Simulation summary

[revPBE] SiGe (space group P3̄m1): volume = 22.4 Å³/atom